First-principles data

## the aqueous cleavage of the Si-H bond of SiH2(CH3)-H (a cluster model of hydrogen-rich SiC or SiCO) by HF, 3 further explicit waters, etchant at 1 mol/L, direct path with no adduct
ωB97M-V/SMD//B3LYP-D4 results
remark: this method missed its lab check
largest free energy barrier at 25 °C measured from the reactants or any preceding minimum: 97.6 kJ/mol
log10(k_Eyring/s⁻¹) per bond at 25 °C with 1 mol/L etchant: -4.3
log k2 (Eyring, per bond, k2 in M⁻¹ s⁻¹, 25 °C, infinite dilution): -4.3

## acidic Si–O hydrolysis by H3O⁺(aq) in borosilicate glass modeled as the SiF3–OB(OH)2 cluster, 3 extra explicit H2O, [etchant] = 1 M, associative pathway
r2SCAN-D4/SMD//B3LYP-D4 results
remark: this method missed its lab check; probably too high, as the hydronium must stay beside the bond
largest free energy barrier at 25 °C measured from the reactants or any preceding minimum: 54.5 kJ/mol
log10(k_Eyring/s⁻¹) per bond at 25 °C with 1 mol/L etchant: 3.2